First-principles data

Formula; Space group; System; Theory; Remark; Result
gas-phase dissociation SnCl2(NMe2)2⁺ → SnCl(NMe2)2⁺ + Cl; -; -; ωB97M-V//ωB97X-D3(BJ); "not checked against measurements; a ground state's spin is unsure"; ΔE_diss(0 K) 2.85 eV
gaseous Si(OMe)2(OiPr); -; name: isopropoxodimethoxosilicon; ωB97X-D3(BJ); -; zero-point vibrational energy 5.040 eV
gaseous GeF3I; -; name: trifluoroiodogermane; CCSD(T)//ωB97X-D3(BJ); "not checked against measurements; probably a little low, as the bonds to iodine come out too short"; "vertical EA 0.56 eV; VDE of the anion 3.38 eV"
ZrO2:(Y,Nb) in the polar Pca2₁ phase, on 6.25% and 6.25% of cation sites respectively; -; (001) layer strained biaxially by 0%, random alloy modelled by a single Zr28Y2Nb2O64 SQS, no domain walls, long axis as 1 and polarization direction as 3, fluorite taken as the nonpolar reference; r²SCAN+rVV10; not checked against measurements; "C11 358 GPa; C22 378 GPa; C33 365 GPa; C23 123 GPa; C13 106 GPa; C12 139 GPa"
Li2PtIn; F-43m; -; LAK; not checked against measurements; ρ₀λ figure of merit in the constant-mean-free-path approximation 9.44 ×10⁻¹⁶ Ω m²
amorphous MoO3 with 4.1 OH per nm² (a model of molybdenum's native oxide), carrying the product of O-H* + MoO2Cl2 → O-MoO2Cl* + HCl; -; H2 adsorbed, 1.46 nm² slab cell, gas phase at 10 Pa; transition-state theory on r²SCAN+rVV10; "not checked against measurements; one patch of a glass that a learned potential made; the precursor's own reaction is doubtful"; base-10 logarithm of the equilibrium fractional coverage of the intact adsorbate at 250 °C, without reactions -6.9
reaction 3 RhCp(CO)2(g) + 4 SiH3CH3(g) → Rh3Si4(s) + 19/5 CpH(g) + 6 CO(g) + 81/10 H2(g); -; -; ωB97M-V with measured sublimation enthalpies and rev-vdW-DF2's formation energy of the solid; this method missed its lab check; reaction enthalpy at 298 K -1.00 eV
otherwise hydrogen-terminated Si(110) surface; -; band of the bend of H bonded to two Si (one mode per cell) at the reacting site after the step SiH2Cl* → SiH* + HCl(g) (at two bonded surface atoms (Ge-SiH2Cl and Ge-H)), computational cell 1.3 nm² in area; GGA-PBEsol; "not checked against measurements; the product may have lower forms; rough, from few k-points"; in-plane IR intensity per cell (x + y) 850 km/mol
amorphous Al2SiO5; -; reaction Si-O + NH3 → Si-NH2 + H-O of one molecule with one Si-O bond, at one 1.57 Å bond picked for a low transition state, with the attacked Si bonded to 4 O, and the leaving O to 1 Si and 1 Al at an angle of 147° to the bond; r²SCAN+rVV10; "this method missed its lab check on reaction energies; a learned potential made the glass; other bonds change too; the search is unsure in glasses with a metal; the attacked bond doesn't fully break"; "ΔG of reaction at 25 °C, 1 bar per gas 0.65 eV; ΔG of reaction at 400 °C, 1 bar per gas 1.30 eV; ΔG of reaction at 900 °C, 1 bar per gas 2.13 eV"
As at a Si site of the [001] Σ5 (310) symmetric tilt grain boundary in C1 (CaF2-type) CoSi2; -; solute coverage of one atom per 0.89 nm²; RPBE; not checked against measurements; min E_seg vs. substitutional solute in bulk CoSi2 (E_seg < 0: segregation favored) -0.68 eV
the reaction CH2C* → CHC* + H* on Al/Rh-terminated RhAl(110); -; -; harmonic transition-state theory on RPBE//rev-vdW-DF2; -; "200 °C forward rate constant, log10(k/s⁻¹) 3.5; 300 °C forward rate constant, log10(k/s⁻¹) 5.2; 400 °C forward rate constant, log10(k/s⁻¹) 6.5; log10 of the site-normalized backward rate constant in s⁻¹ at unit coverages, 300 °C 4.1"
monoclinic HfO2; -; N interstitial; DD-RSH-CAM; "a lower state may be missing; a charge may not be stable; this method missed its lab check"; "(0/+) level relative to the valence band maximum 3.18 eV; donor ionization energy (0/+) 3.61 eV; acceptor ionization energy (-/0) 3.37 eV; (-/0) level's depth below the conduction band minimum 3.41 eV"
the gas-phase dissociation CF3SH → CF2SH + F; -; parent molecule: trifluoromethanethiol; PBE0-D3(BJ)//ωB97X-D3(BJ); not checked against measurements; bond dissociation energy D_0 5.01 eV
In-Ga-Zn oxide (amorphous, 4:1:1 metal atomic ratio); -; "In atom (bonded to 6 O; 3.27 Å from the defect) at interstitial H (charge +1; as a hydroxyl; nearest metals Ga at 2.5 Å, In at 2.5 Å, In at 2.5 Å, Zn at 2.7 Å and In at 3.3 Å)"; r2SCAN meta-GGA; "such values missed their lab check, which had only other elements; a learned potential made the glass"; "QCC C_Q for In-115 -138 MHz; quadrupole asymmetry parameter η 0.09"
cubic In2O3; -; Zr incorporated on the In sublattice, Wyckoff 24d, CN = 6 (O), d_avg = 2.19 Å; r2SCAN meta-GGA; -; Bader charge of the Zr atom in charge state +1 2.67 e
Si dangling-bond defect of the Si_2O≡Si type near the interface of SiO2 on Si(001); -; 1.2 Å into the Si from interface 1, total charge +1, reaction: Si-H → bare Si + H in a nearby bond; HISS + transition-state theory with a kT/h prefactor; "one path at one site in one model; the same calculation in HSE06 missed its lab check"; "log10 of the ZPE-corrected reverse rate constant in s⁻¹ at 125 °C 6.1; log10 of the ZPE-corrected reverse rate constant in s⁻¹ at 400 °C 9.1"
GeSi3; #115; Re incorporated on the Si sublattice, ordered alloy, 4-fold Si-coordinated 1c site, mean host bond length 2.36 Å; r²SCAN with HSE06 band edges; "such peaks were too low in GaN; this method missed its lab check on levels"; photoluminescence peak energy for radiative recombination of a conduction-band electron with the defect in charge state 0 0.52 eV
the gas-phase ion-pair formation e⁻ + Hf(NEtMe)3 → Hf(NEtMe)2⁺ (rearranged) + NEtMe⁻ + e⁻; -; -; r²SCAN-D4//ωB97X-D3(BJ); not checked against measurements; thermodynamic threshold energy at 0 K 8.39 eV
Mo(110)/a-Al2O3/Mo(110) (+6.2 O/nm²); -; "O atom (bonded to 2 Al at 1.69 to 1.72 Å with an angle of 141°; 2.5 Å from the defect's centre; 2.6 Å into the amorphous Al2O3 from the electrode's outer plane) at a Mo vacancy (0.3 Å outside the electrode's outer plane) in a stack"; r²SCAN ΔSCF; "atoms' shifts narrowly missed their lab check; one small model of the interface; the stack has a lower, rebuilt form; the oxide's binding energies are probably too high"; E_B(O 1s) relative to E_F, calibrated to one measured peak 530.21 eV
reaction HfCl4(g) + e⁻ → HfCl3⁻(g) + Cl(g); -; -; CCSD(T)//ωB97X-D3(BJ); not checked against measurements; thermodynamic threshold energy at 0 K 3.75 eV
a-InGaZnO4 (low density, 5.24 g/cc); -; "O atom (neighbours Ga at 1.82 Å (which has 4 O), In at 2.16 Å (5 O), In at 2.19 Å (6 O); 3.47 Å from the defect) at an O vacancy holding one H (charge +1; as H on metal; the missing O was bonded to 1 In, 1 Ga and 1 Zn; nearest metals In at 2.1 Å, Zn at 2.4 Å, Ga at 3.3 Å, In at 3.5 Å and Zn at 3.7 Å)"; HSE06 on r²SCAN geometries; "such values missed their lab check; a learned potential made the glass; includes a lasting rearrangement of the glass; the sign means little, as η is near 1"; "¹⁷O NMR quadrupolar coupling parameter C_Q 4.53 MHz; quadrupole asymmetry parameter η 0.98"
gaseous Ru(EtCp)(CO)2; -; name: dicarbonyl(ethylcyclopentadienyl)ruthenium; ωB97M-V without VV10//ωB97X-D3(BJ); not checked against measurements; mean static electronic polarisability 21.0 Å^3
MeCHO adsorbed on amorphous Al2O3 with 7.2 OH per nm²; -; coverage 0.90 per nm², intact; HSE06-D3//r²SCAN+rVV10; "not checked against measurements; one small patch, and a learned potential made the glass; the surface is metastable, as it has a lower form; at best metastable, as a reacted form is lower in r2SCAN+rVV10"; adsorption energy E_ads (negative = exothermic) -0.99 eV
In-Ga-Zn oxide (amorphous, 1:3:6 metal atomic ratio); -; "O vacancy holding one H (charge 0; as H on metal; the missing O was bonded to 2 Ga and 2 Zn; nearest metals Zn at 1.8 Å, Zn at 2.2 Å, Ga at 2.7 Å, Ga at 3.1 Å and Ga at 3.4 Å)"; HSE06 hybrid DFT; "not checked against measurements; a learned potential made the glass"; relative energy referenced to the average of the two adjacent charge states (if positive, not stable at any Fermi level) 0.58 eV
isolated K⁰–Pd⁰ atom pair; -; collision: head-on, energy: CM frame, electronic state: lowest found; scalar-relativistic PBE0; not checked against measurements; "minimum internuclear distance at a collision energy of 1 eV 1.883 angstrom; minimum internuclear distance at a collision energy of 3 eV 1.740 angstrom; minimum internuclear distance at a collision energy of 10 eV 1.527 angstrom; minimum internuclear distance at a collision energy of 30 eV 1.300 angstrom; minimum internuclear distance at a collision energy of 100 eV 1.032 angstrom; minimum internuclear distance at a collision energy of 300 eV 0.806 angstrom"
β-Ga2O3 (space group C2/m) doped with 6.3×10²⁰ cm⁻³ H substituting for 1.11% of the O; -; charge-neutral periodic doping, site bonded to 3 gallium atoms (1 tetrahedral), cell fixed to the undoped r2SCAN lattice, dopant site symmetry m, no spin-orbit interaction; TASK on r²SCAN geometries; "not checked against measurements; another form is close in energy, and other methods may prefer it"; Fermi level position above the CBM 0.725 eV
Ni vacancy on the Si-terminated (011) surface of MnP-type NiSi; -; most stable termination, unreconstructed; r2SCAN meta-GGA; "not checked against measurements; a lower path may exist"; "Vineyard attempt frequency along [100] 110 THz; unstable-mode frequency at the saddle point, [100] hop (magnitude) 2.6 THz"
gas-phase reaction Zr(NHiPr)(NMe2)3 → Zr(NH2)(NMe2)3 + propene; -; -; transition-state theory on PBE0-D3(BJ); not checked against measurements; "common logarithm of the unimolecular rate coefficient in the high-pressure limit (s⁻¹), 200 °C -17.4; common logarithm of the unimolecular rate coefficient in the high-pressure limit (s⁻¹), 300 °C -12.1; common logarithm of the unimolecular rate coefficient in the high-pressure limit (s⁻¹), 400 °C -8.3"
V_O near the a-SiO2/a-InGaZnO4 interface; -; 3.0 Å deep in the a-SiO2 layer measured from interface 2, bonded to 2 Si; r2SCAN meta-GGA; "one site in one model; one charge is only metastable; not converged with the cell's size; the same calculation in HSE06 missed its lab check"; "(+2/+1) charge transition level above the VBM of amorphous InGaZnO4 4.67 eV; (+2/0) charge transition level above the VBM of amorphous InGaZnO4 3.17 eV"
prereaction complex for the ligand exchange MoOCl3(g) + BH3(g) → MoH(O)Cl2(g) + BH2Cl(g); -; doublet state; PW6B95-D3(BJ)//ωB97X-D3(BJ); not checked against measurements; ΔH(298 K) relative to separated reactants -84.0 kJ mol⁻¹
Gd-doped layered hexagonal Al0.75Sc0.25N (8.33% of cation sites, layers held flat); -; no applied stress, one SQS realization with cell contents Al32Sc12Gd4N48; r2SCAN meta-GGA; not checked against measurements; "lattice constant a 3.462 angstrom; lattice parameter c 4.373 angstrom"
the gas-phase reaction ZnMe(NEtMe) → ZnMe(NHMe) + C2H4; -; -; transition-state theory on ωB97M(2)//PBE0-D3(BJ); not checked against measurements; "common logarithm of the unimolecular rate coefficient in the high-pressure limit (s⁻¹), 200 °C -16.5; common logarithm of the unimolecular rate coefficient in the high-pressure limit (s⁻¹), 300 °C -11.2; common logarithm of the unimolecular rate coefficient in the high-pressure limit (s⁻¹), 400 °C -7.6"